DFT results

Cd3MgS4 (Cm) / r2SCAN / directional harmonic mean hole mass ⟨1/m_h*⟩⁻¹: 0.459 m_e
SnInI₃ (C2/m, no. 12) / PBEsol / directional harmonic mean hole mass ⟨1/m_h*⟩⁻¹: 0.383 m_e / G_H: 6.92 GPa / isotropic Young's modulus in the Voigt–Reuss–Hill (VRH) scheme: 17.53 GPa / Poisson's ratio (Voigt–Reuss–Hill average): 0.267 / longitudinal acoustic velocity (polycrystalline average): 2.038 km s⁻¹
AlIn3Br12 (C2) / rev-vdW-DF2 / directional harmonic mean hole mass ⟨1/m_h*⟩⁻¹: 1.575 m_e / ΔE_mix vs. C2/m InBr₃ and C2/m AlBr₃: 4.335 meV atom⁻¹
Sn₄PbS₅ (I4, no. 79) / r²SCAN+SOC (remark: doubtful: the gap is so narrow that the bands may be inverted) / directional harmonic mean hole mass ⟨1/m_h*⟩⁻¹: 0.116 m_e
HfCl4 (P2/c) / rev-vdW-DF2 (remark: doubtful) / directional harmonic mean hole mass ⟨1/m_h*⟩⁻¹: 1.612 m_e
Lu₄Sr₂BaO₉ (R32, no. 155) / BEEF-vdW (remark: doubtful) / directional harmonic mean hole mass ⟨1/m_h*⟩⁻¹: 0.997 m_e
Ga₂TeSe (Pnma, no. 62), freestanding sheet, 2 monolayers / PBEsol+D3 / directional harmonic mean hole mass ⟨1/m_h*⟩⁻¹: 1.570 m_e
Zn₄CdS₂Se₃ (R3m, no. 160) / r2SCAN / directional harmonic mean hole mass ⟨1/m_h*⟩⁻¹: 0.322 m_e
ZnNaRbS₂ (C2/c, no. 15) / LDA / directional harmonic mean hole mass ⟨1/m_h*⟩⁻¹: 0.778 m_e
BiLi₃O₄ (I4̄3m, no. 217) / PBEsol (remark: doubtful) / directional harmonic mean hole mass ⟨1/m_h*⟩⁻¹: 2.281 m_e
ScTeI (Pmmn, no. 59), freestanding sheet, 2 monolayers / rVV10 / directional harmonic mean hole mass ⟨1/m_h*⟩⁻¹: 0.235 m_e
Mg₄Be₂TeSe₂S₃ (Cm, no. 8) / r²SCAN+D4 / directional harmonic mean hole mass ⟨1/m_h*⟩⁻¹: 0.540 m_e / ΔE_mix vs. Cm BeMg₂Te₂Se and Cm BeMg₂SeS₂: 58.20 meV atom⁻¹
Rb₂GeClIBr₂ (Immm, no. 71) / optB88-vdW / directional harmonic mean hole mass ⟨1/m_h*⟩⁻¹: 0.133 m_e / G_H: 5.94 GPa / isotropic Young's modulus in the Voigt–Reuss–Hill (VRH) scheme: 16.28 GPa / Poisson's ratio (Voigt–Reuss–Hill average): 0.370 / longitudinal acoustic velocity (polycrystalline average): 2.851 km s⁻¹ / polycrystalline transverse sound velocity: 1.294 km s⁻¹
ZrSn3O8 (Immm) / HSE06 / directional harmonic mean hole mass ⟨1/m_h*⟩⁻¹: 1.571 m_e / ΔE_mix vs. P42/mnm SnO₂ and P42/mnm ZrO₂: 20.51 meV atom⁻¹
AlMg₂NaSeS₃ (Cm, no. 8) / HSE06 (remark: doubtful) / directional harmonic mean hole mass ⟨1/m_h*⟩⁻¹: 1.715 m_e
AuK₂Br₅ (I4mm, no. 107) / r2SCAN / directional harmonic mean hole mass ⟨1/m_h*⟩⁻¹: 0.408 m_e
Ba₂CN₂Br₂ (C2/m, no. 12) / PBEsol (remark: doubtful) / directional harmonic mean hole mass ⟨1/m_h*⟩⁻¹: 2.037 m_e
PtTiO₄ (I4₁md, no. 109) / HSE06 / directional harmonic mean hole mass ⟨1/m_h*⟩⁻¹: 1.449 m_e
Ga₂TeS₄ (C2/m, no. 12) / rev-vdW-DF2 / directional harmonic mean hole mass ⟨1/m_h*⟩⁻¹: 0.569 m_e / G_H: 15.99 GPa / isotropic Young's modulus in the Voigt–Reuss–Hill (VRH) scheme: 38.70 GPa / highest Γ-point phonon frequency of the simulation cell: 385.8 cm^-1 / Poisson's ratio (Voigt–Reuss–Hill average): 0.210
In₂BP₃ (I4̄m2, no. 119) / PBEsol+D3 / directional harmonic mean hole mass ⟨1/m_h*⟩⁻¹: 0.163 m_e
InSnBr3 (R-3) / r2SCAN / directional harmonic mean hole mass ⟨1/m_h*⟩⁻¹: 0.580 m_e
spinel SnGe₂N₄ / r2SCAN / directional harmonic mean hole mass ⟨1/m_h*⟩⁻¹: 0.889 m_e / G_H: 133.8 GPa / isotropic Young's modulus in the Voigt–Reuss–Hill (VRH) scheme: 334.1 GPa / single-crystal elastic constant C11: 319.3 GPa / single-crystal elastic constant C12: 171.8 GPa / single-crystal elastic constant C44: 199.4 GPa
VY₂AsO₈ (I4̄, no. 82) / vdW-DF3-opt2 (remark: doubtful) / directional harmonic mean hole mass ⟨1/m_h*⟩⁻¹: 2.364 m_e
MgCd2Te3 (Cc) / HSE06 / directional harmonic mean hole mass ⟨1/m_h*⟩⁻¹: 0.299 m_e
Cd₈S₆TeSe (Pm, no. 6) / SCAN / directional harmonic mean hole mass ⟨1/m_h*⟩⁻¹: 0.307 m_e / median optical excitation energy: 5.553 eV
In5GaP6 (C2) / r2SCAN / directional harmonic mean hole mass ⟨1/m_h*⟩⁻¹: 0.179 m_e
GaNiTlF₆ (P312, no. 149) / r2SCAN (remark: doubtful) / directional harmonic mean hole mass ⟨1/m_h*⟩⁻¹: 6.860 m_e
Ca6SO2Cl6 (P-31m) / r²SCAN+D3(BJ) / directional harmonic mean hole mass ⟨1/m_h*⟩⁻¹: 1.373 m_e / ΔE_mix vs. P3̄m1 Ca₂SCl₂ and P3̄m1 Ca₂OCl₂: 36.80 meV atom⁻¹
HgCdSSe (P3m1, no. 156) / r2SCAN (remark: doubtful: the gap is so narrow that the bands may be inverted) / directional harmonic mean hole mass ⟨1/m_h*⟩⁻¹: 0.088 m_e
Bi₂SO₆ (C2/c, no. 15) / PBEsol / directional harmonic mean hole mass ⟨1/m_h*⟩⁻¹: 1.278 m_e / G_H: 40.46 GPa / isotropic Young's modulus in the Voigt–Reuss–Hill (VRH) scheme: 107.8 GPa / Poisson's ratio (Voigt–Reuss–Hill average): 0.333 / longitudinal acoustic velocity (polycrystalline average): 4.554 km s⁻¹
PtTiZrHfS₈ (P2/m, no. 10) / GFN1-xTB (tight binding) / directional harmonic mean hole mass ⟨1/m_h*⟩⁻¹: 1.562 m_e
InCdTlBr₆ (P312, no. 149) / PBEsol / directional harmonic mean hole mass ⟨1/m_h*⟩⁻¹: 0.705 m_e / G_H: 6.37 GPa / isotropic Young's modulus in the Voigt–Reuss–Hill (VRH) scheme: 17.07 GPa / single-crystal elastic constant C11: 35.81 GPa / single-crystal elastic constant C12: 19.91 GPa